{"compound": "Sr₂ZnP₂", "space_group": "Ibam, orthorhombic", "system": "T/K = 300", "method": "r2SCAN+rVV10", "median phonon MFP for thermal transport [nm]": 41, "median group velocity vg of the heat carriers [km s⁻¹]": 2.5, "median phonon lifetime (heat-carrying modes) [ps]": 14}
{"compound": "SrCaCrF₇", "space_group": "Pnma, orthorhombic", "system": "T/K = 300", "method": "r2SCAN+U", "median phonon MFP for thermal transport [nm]": 4.5, "median group velocity vg of the heat carriers [km s⁻¹]": 1.8, "median phonon lifetime (heat-carrying modes) [ps]": 1.7}
{"compound": "Li3BP2O8", "space_group": "P-1", "system": "at 300 K", "method": "DFT (r2SCAN)", "median phonon MFP for thermal transport [nm]": 18, "median group velocity vg of the heat carriers [km s⁻¹]": 3.6, "median phonon lifetime (heat-carrying modes) [ps]": 4.1}
{"compound": "Ag₂GaBS₄", "space_group": "I4̄, tetragonal", "system": "T/K = 300", "method": "DFT (r2SCAN)", "median phonon MFP for thermal transport [nm]": 6.9, "median group velocity vg of the heat carriers [km s⁻¹]": 1.5, "median phonon lifetime (heat-carrying modes) [ps]": 5.2}
{"compound": "zinc-blende Ge₀.₅Si₀.₅", "system": "T/K = 600", "method": "DFT (r2SCAN)", "median phonon MFP for thermal transport [nm]": 300, "median group velocity vg of the heat carriers [km s⁻¹]": 3.5, "median phonon lifetime (heat-carrying modes) [ps]": 75}
{"compound": "PdS₂O₆F₂", "space_group": "P3̄, trigonal", "system": "T/K = 300", "method": "r2SCAN+rVV10", "median phonon MFP for thermal transport [nm]": 16, "median group velocity vg of the heat carriers [km s⁻¹]": 2.2, "median phonon lifetime (heat-carrying modes) [ps]": 5.9}
{"compound": "Cs₂PdSb₂", "space_group": "Cmcm, orthorhombic", "system": "T/K = 300", "method": "r2SCAN+rVV10", "median phonon MFP for thermal transport [nm]": 4.6, "median group velocity vg of the heat carriers [km s⁻¹]": 1.2, "median phonon lifetime (heat-carrying modes) [ps]": 4.1}
{"compound": "HfP₂S₆", "space_group": "P4₂/m, tetragonal", "system": "T/K = 300", "method": "DFT (r2SCAN)", "median phonon MFP for thermal transport [nm]": 44, "median group velocity vg of the heat carriers [km s⁻¹]": 2.2, "median phonon lifetime (heat-carrying modes) [ps]": 19}
{"compound": "NaGeO(AsO₄)", "space_group": "C2/c, monoclinic", "system": "T/K = 600", "method": "DFT (r2SCAN)", "median phonon MFP for thermal transport [nm]": 8.8, "median group velocity vg of the heat carriers [km s⁻¹]": 3.4, "median phonon lifetime (heat-carrying modes) [ps]": 2.3}
{"compound": "ScAsO₃", "space_group": "C2/c, monoclinic", "system": "T/K = 300", "method": "DFT (r2SCAN)", "median phonon MFP for thermal transport [nm]": 51, "median group velocity vg of the heat carriers [km s⁻¹]": 3.0, "median phonon lifetime (heat-carrying modes) [ps]": 13}
{"compound": "In₂RhS₄", "space_group": "Imma, orthorhombic", "system": "T/K = 300", "method": "DFT (r2SCAN)", "median phonon MFP for thermal transport [nm]": 58, "median group velocity vg of the heat carriers [km s⁻¹]": 2.1, "median phonon lifetime (heat-carrying modes) [ps]": 22}
{"compound": "MnGa", "space_group": "R-3m", "system": "at 600 K", "method": "DFT (r2SCAN)", "median phonon MFP for thermal transport [nm]": 11, "median group velocity vg of the heat carriers [km s⁻¹]": 2.5, "median phonon lifetime (heat-carrying modes) [ps]": 3.2}